Calculated properties

## hydroxylated monoclinic HfO2(-111), with 2.3 terminal OH and 2.3 bridging OH per nm², N atom (bonded to H, C and Si, and to Hf of the surface; one of 2 alike) of intact adsorbed SiH2(NHtBu)2, coverage 0.76 per nm²
r2SCAN+rVV10 results
bond length N-H: 1.02 Å
bond length N-C: 1.50 Å
bond length N-Si: 1.98 Å
bond length N-Hf (to the surface): 2.27 Å
height above the adsorbate-free surface's top heavy atom: 0.7 Å

## clean (100) surface of TiN, bis(ethylcyclopentadienyl)ruthenium adsorbed on a full inhibitor layer of butanethiol (bound by BuSH → C4H9S* + ½ H2; 5.6 per nm²), less one molecule per cell,, 1.78 nm² cell
r2SCAN+rVV10 results
remark: not checked against measurements; the reference layer relaxed to a lower form
molecular adsorption energy (negative if bound): -0.62 eV

## pristine platinum (111) substrate, O atom (in CO; bonded to C) of the adsorbed product of the step Mo(CO)6 → Mo(CO)5* + CO*, coverage 0.94 per nm²
r2SCAN ΔSCF on r2SCAN+rVV10 geometries results
remark: not checked against measurements; the program warned about the relaxation's electronic state; the product may have lower forms
core-level O 1s binding-energy shift (relative to O bonded to C in gaseous hexacarbonylmolybdenum, after adding the adsorbate-free surface's work function): -3.69 eV
initial-state part of the O 1s shift (relative to O bonded to C in gaseous hexacarbonylmolybdenum, after adding the adsorbate-free surface's work function): -0.82 eV
final-state (screening) part of the O 1s shift (relative to O bonded to C in gaseous hexacarbonylmolybdenum, after adding the adsorbate-free surface's work function): -2.87 eV

## Cr–Pt pair (neutral atoms, isolated), lowest electronic state found, head-on collision, by centre-of-mass energy
scalar-relativistic CCSD(T) results
remark: not checked against measurements; lacks spin-orbit coupling, which matters here
distance of closest approach (at 10 eV): 1.505 Å
distance of closest approach (at 30 eV): 1.310 Å
distance of closest approach (at 100 eV): 1.073 Å

## OH-terminated amorphous SiO2 (4.1 OH nm⁻²), HfCl4 adsorbed on a full inhibitor layer of dichlorodimethylsilane (bound by SiMe2Cl2 + H* → SiC2H6Cl* + HCl; 2.8 per nm²), 1.45 nm² cell
transition-state theory on HSE06-D3(BJ)//r2SCAN+rVV10 results
remark: not checked against measurements; one patch of a glass that a learned potential made; the slab has a lower form; with estimated vibrations
log10 of the rate constant of molecular desorption in s⁻¹ (150 °C): 10.2
log10 of the rate constant of molecular desorption in s⁻¹ (250 °C): 11.6
log10 of the rate constant of molecular desorption in s⁻¹ (350 °C): 12.6

## Ru-substituting Mg at the [001] symmetric tilt Σ5 (310) grain boundary in CsCl-type RuAl, one solute atom per 0.84 nm²
RPBE results
remark: not checked against measurements
segregation energy from a substitutional site in bulk RuAl (negative if bound) (most stable site): -1.07 eV

## otherwise hydrogen-terminated Ge(110) surface, reaction SiH2Cl* + H* → SiH2* + HCl(g) (elimination from an adsorbed fragment; the group's Cl leaves with the other site's H) at two bonded surface atoms (Ge-SiH2Cl and Ge-H), 1.36 nm² cell
r2SCAN+rVV10 results
remark: not checked against measurements
reaction energy (to the separated products, at the best site found): 2.42 eV

## gas-phase release of a singly charged bromine cation from SbBr3⁺ to form SbBr2
ωB97M-V//ωB97X-D3(BJ) results
remark: not checked against measurements
dissociation energy at 0 K: 4.64 eV

## P–V pair (neutral atoms, isolated), lowest electronic state found, head-on collision, by centre-of-mass energy
scalar-relativistic r2SCAN results
remark: not checked against measurements; r2SCAN's free V atom has a configuration that isn't the lowest in CCSD(T)
distance of closest approach (at 1 eV): 1.617 Å
distance of closest approach (at 3 eV): 1.544 Å
distance of closest approach (at 10 eV): 1.385 Å
distance of closest approach (at 30 eV): 1.163 Å
distance of closest approach (at 100 eV): 0.915 Å

## Ni(iPr-amd) adsorbed on Si-terminated NiSi2(111), iPr-amd: N,N'-diisopropylacetamidinate
optB88-vdW//rev-vdW-DF2 results
remark: the same calculation in rev-vdW-DF2 missed its lab check
formation energy (against Ni(s), CH4(g), NH3(g) and H2(g)): 4.43 eV

## ScAl7N8 [Cm], Y on Sc's site, an ordered alloy, with the pure elements as reservoirs
HSE06 results
remark: a hybrid suits this metal reservoir poorly; not checked against measurements
formation energy with Fermi level in mid gap: 1.53 eV
most stable charge with Fermi level in mid gap: 0.00 e
formation energy with Fermi level at valence band top (charge +1): 1.03 eV
formation energy with Fermi level at valence band top (charge 0): 1.53 eV

## hexagonal LaRu3B2 [#191], r2SCAN structure
r2SCAN + spin-orbit coupling + Boltzmann transport with a constant mean free path results
remark: not checked against measurements
transverse orbital magnetoresistance Δρ/ρ (averaged over three axes, with field times mean free path at 100 T nm): 1.4 %
transverse orbital magnetoresistance Δρ/ρ (averaged over three axes, with field times mean free path at 1000 T nm): 38 %
longitudinal orbital magnetoresistance Δρ/ρ (averaged over three axes, with field times mean free path at 100 T nm): 0.50 %
longitudinal orbital magnetoresistance Δρ/ρ (averaged over three axes, with field times mean free path at 1000 T nm): 11 %

## splitting of the silicon model compound Si(OH)F2-SiH3 at the Si-Si bond by the OH⁻ anion in water, 3 further explicit waters, etchant at 1 mol/L, associative path
ωB97M-V/C-PCM//B3LYP-D4 results
remark: this method missed its lab check
Gibbs energy of the reactant complex relative to the separated reactants (25 °C): -36.7 kJ/mol
Gibbs energy of the first transition state relative to the separated reactants (Si-O forms and 2 H transfers, 25 °C): 9.0 kJ/mol
Gibbs energy of the intermediate relative to the separated reactants (adduct, 25 °C): -56.3 kJ/mol
Gibbs energy of the second transition state relative to the separated reactants (Si-Si breaks and H transfer, 25 °C): -12.1 kJ/mol
Gibbs energy of the product complex relative to the separated reactants (25 °C): -168.4 kJ/mol

## bare (0001) surface of α-Al2O3, C atom (in C9H24HfN3; bonded to 3 H and C; 3.2 Å above the adsorbate-free surface's top heavy atom; one of 2 alike) of the adsorbed product of the step Hf(NEtMe)4 → Hf(NEtMe)3* + NEtMe*, coverage 0.73 per nm²
HSE06 ΔSCF on r2SCAN+rVV10 geometries results
remark: its lab check passed, but had no case like this; the product may have lower forms
core-level C 1s binding energy (from the vacuum level of the adsorbate-free surface, calibrated to one measured line): 289.75 eV

## initially bare diamond(100), with symmetric dimers (2×1), after adsorbing 2.0 H per nm², removal of one surface atom as CH(g), 1.01 nm² cell
HSE06//r2SCAN+rVV10 results
remark: not checked against measurements; an upper bound; r2SCAN+rVV10's magnetism here may be an artefact
removal energy (at the easiest site found, with any ligands taken from the surface): 10.54 eV

## formation of NH2* and HBr* from NH3* and Br* on Si-terminated MoSi2(10-11) (hexagonal phase)
harmonic transition-state theory on optB88-vdW//rev-vdW-DF2 results
remark: the same calculation in rev-vdW-DF2 missed its lab check on barriers
log10 of the backward rate constant in s⁻¹ (300 °C, per site at unit coverages): 7.3

## gas-phase reaction Zn(OAc)2 → Zn(OAc) + OAc
r2SCAN-D4//PBE0-D3(BJ) results
remark: not checked against measurements
bond dissociation enthalpy at 298 K: 397.7 kJ/mol

## gas-phase dissociation YH(vinyl)2⁺ (rearranged) → Y(vinyl)2 + H⁺
ωB97M-V//ωB97X-D3(BJ) results
remark: not checked against measurements
dissociation energy at 0 K: 11.08 eV

## Ru in place of one Ta atom 1.2 Å below the Si-terminated TaSi2(10-12) surface
r2SCAN+rVV10 on rescaled rev-vdW-DF2 geometries results
remark: the same calculation in rev-vdW-DF2 missed its lab check on pure metals
substitution energy (Ru taken from solid Ru, Ta returned to solid Ta): 0.11 eV
segregation energy (from the like site 4.2 Å deep, negative if this site is favored): -0.64 eV

## the gas-phase reaction [ZnMeI]2 → 2 ZnMeI
a collision-limit estimate on ωB97M-V//PBE0-D3(BJ) results
remark: not checked against measurements
log10 of an upper bound on the high-pressure rate constant in s⁻¹ (200 °C): 10.1
log10 of an upper bound on the high-pressure rate constant in s⁻¹ (300 °C): 11.2
log10 of an upper bound on the high-pressure rate constant in s⁻¹ (400 °C): 11.9

## Si0.5Ge0.5(100)-(2×1), with one Cl on each dimer atom, etch step Cl(g) → Cl (on its neighbour Si), with the surface's Ge-Si parted (the first reaction of Cl• near the Ge-Si dimer bond of (*Si)2(*SiCl)GeCl), at a site where one Si atom starts bonded to Cl at 2.04, Ge at 2.38, Ge at 2.39, Ge at 2.46 Å, 1.22 nm² cell
HSE06-D3(BJ)//r2SCAN+rVV10 with a ωB97M-V cluster correction results
remark: not checked against measurements; one random arrangement of the alloy; without the halogen atom's spin-orbit coupling
adsorption energy before reaction (negative if bound): -0.19 eV

## hydrolysis in aqueous acid (H3O⁺) of the silicon–nitrogen bond of SiH3-NHSiH3 (a cluster representing hydrogen-rich nitride or polysilazane), 3 further explicit waters, etchant at 1 mol/L, associative path
ωB97M-V/SMD//B3LYP-D4 results
remark: this method missed its lab check
Gibbs energy of the reactant complex relative to the separated reactants (25 °C): 32.7 kJ/mol
Gibbs energy of the intermediate relative to the separated reactants (adduct, 25 °C): 12.5 kJ/mol
Gibbs energy of the product complex relative to the separated reactants (25 °C): -24.2 kJ/mol

## gaseous InCl2, name: indium dichloride
ωB97X-D3(BJ) results
zero-point energy: 0.050 eV

## Σ77 (8-23)[11-2] symmetric tilt grain boundary in diamond-cubic Si
PBEsol results
remark: not checked against measurements
grain boundary energy: 0.676 J/m²

## zincblende gallium(III) phosphide, P vacancy, charge -1, atom: Ga with 4 P at 2.34 to 2.38 Å, 4.6 Å from the defect
HSE06 ΔSCF on r2SCAN geometries results
remark: such values missed their lab check, which had only other elements
core-level Ga 2p binding-energy shift (relative to the perfect crystal): -0.36 eV

## Al/Sc co-doped ZrO2 (3.12/3.12 cat.%, antipolar o-phase, Pbca) with 1.56% of its O sites vacant for charge balance, stress-free, one quasi-random Zr30AlScO63 cell
HSE06 on r2SCAN+rVV10 geometries results
remark: not checked against measurements
highest filled level relative to the polar Pca21 phase's (aligned at the anions): -0.12 eV
lowest empty level relative to the polar Pca21 phase's (aligned at the anions): 0.10 eV

## Mg–Kr pair (neutral atoms, isolated), lowest electronic state found, relative to the separate atoms
scalar-relativistic LDA results
remark: not checked against measurements
interaction energy (1.1 Å apart): 60.77 eV
interaction energy (1.2 Å apart): 43.12 eV
interaction energy (1.3 Å apart): 30.44 eV
interaction energy (1.4 Å apart): 21.35 eV
interaction energy (1.5 Å apart): 14.94 eV
interaction energy (1.6 Å apart): 10.46 eV

## V_O defect in amorphous In-Zn oxide, In/Zn = 1/5, 150-atom sample no. 2
HISS results
remark: a learned potential made the glass; not checked against measurements; a lower path may be missing
long-range migration barrier from the deepest site (charge +2): 1.90 eV

## amorphous mixed oxide of indium, gallium and zinc in the atomic proportions 4:2:3, O atom (of a hydroxyl; neighbours In at 2.11 Å (which has 6 O), Zn at 2.17 Å (5 O), In at 2.27 Å (6 O); H at 1.003 Å; 1.0 Å from the defect) at interstitial H (charge -1; as a hydroxyl; nearest metals In at 2.6 Å, In at 2.8 Å, Zn at 2.8 Å, In at 2.9 Å and Zn at 3.0 Å)
r2SCAN results
remark: such values missed their lab check; a learned potential made the glass; it may ionize in a larger cell; metals trap two of the electrons, and in HSE06 such forms are almost never as stable as charge +1
quadrupole coupling C_Q of ¹⁷O: -4.50 MHz
field-gradient asymmetry η: 0.39

## amorphous mixed oxide of indium, gallium and zinc in the atomic proportions 1:4:1, Ga atom (neighbours O at 1.83, 1.86 and 1.92 Å; H at 1.55 Å; nearest metal Zn at 2.95 Å; 1.55 Å from the defect) at interstitial H (charge -1; as H on metal; nearest metals Ga at 1.6 Å, Ga at 2.9 Å, Ga at 3.1 Å, In at 3.2 Å and In at 3.2 Å)
r2SCAN results
remark: such values missed their lab check; a learned potential made the glass; usually not the lowest form at this charge; includes a lasting rearrangement of the glass
quadrupole coupling C_Q of ⁷¹Ga: -22.5 MHz
field-gradient asymmetry η: 0.62

## adsorbed fluorine atom on a freestanding β-Sb monolayer
r2SCAN+rVV10 results
remark: not checked against measurements
binding energy of the free neutral atom to the sheet (positive if bound): 3.12 eV

## the reaction Ta((CH3)3CNH2)N* → TaN* + (CH3)3CNH2* on N-terminated ε-TaN(10-11)
optB88-vdW//rev-vdW-DF2 results
remark: this method puts whole depositions too far uphill
reaction energy (each species adsorbed separately): -0.19 eV